- AsB2P (I-42d): derived from HSE06 and from an estimate of the branch point (r²SCAN+rVV10) EBP − E_VBM (shifted) 0.298 eV
- Al2As4Ca3 (C2/c): derived from HSE06 and from an estimate of the branch point (r²SCAN) EBP − E_VBM (shifted) 0.444 eV
- InO (I4/mmm): derived from HSE06 and from an estimate of the branch point (r²SCAN) EBP − E_VBM (shifted) 1.232 eV
- Ga2InSe4Tl (I422): derived from HSE06 and from an estimate of the branch point (r²SCAN) EBP − E_VBM (shifted) 0.516 eV
- OZn (F-43m): derived from HSE06 and from an estimate of the branch point (r²SCAN) EBP − E_VBM (shifted) 2.935 eV